Calculated properties

Within r2SCAN+rVV10, LaSBr in No. 14 is found to have a quadrupole coupling size (S) of 1.67 MHz, a highest NQR line (S) of 0.893 MHz, a field gradient Vzz (Br) of -8.68 ×10²¹ V/m², a field gradient's asymmetry (Br) of 0.74, a quadrupole coupling size (Br) of 64.8 MHz and a highest NQR line (Br) of 35.3 MHz. YMg5Ni2 in Immm was studied in DFT (r2SCAN), where its calculated band gap equals 0.00 eV.